With HSE06 on r²SCAN+rVV10 geometries, we obtain for a freestanding (001)-oriented tetragonal ZrO2 (P42/nmc) thin film with a thickness of 6 cation layers (indexed on a 3.6 × 3.6 × 5.2 Å cell, at -3% biaxial strain, bare) (remark: not checked against measurements; the k-mesh can miss a band edge) an energy from the valence band maximum to the vacuum level (average of both surfaces) of 8.73 eV, an electron affinity E_vac − EC (avg. of both sides) of 3.39 eV and a calculated band gap Eg (counting any surface states) of 5.35 eV. With HSE06 on r²SCAN+rVV10 geometries, we obtain for a free-standing (100) slab of monoclinic (P21/c) Hf0.5Zr0.5O2 with 6 cation layers (Hf and Zr in alternate planes, with 1 × (O replaced by NH) on each face per 27 Å² cell) (remark: this method missed its lab check; sensitive to the arrangement of H; the k-mesh can miss a band edge) a bulk-referenced ionization potential (average of the two surfaces) of 7.03 eV. Calculations on a freestanding polar orthorhombic (Pmn2_1) HfO2 (101) slab with 6 cation layers (indexed on a 3.4 × 5.1 × 3.8 Å cell, 1×2 cell, with 1 × (O²⁻ added on the positive face and O²⁻ taken off on the negative face) per 52 Å² cell) with one-shot HSE06 on r²SCAN+rVV10 orbitals and geometries (remark: this method missed its lab check; it may have no barrier to the lower form; only metastable; the k-mesh can miss a band edge) yield an IE from the bulk valence band edge (P⁺ face) of 9.56 eV and a bulk-based ionization potential (IP) of the negative polar face of 9.00 eV.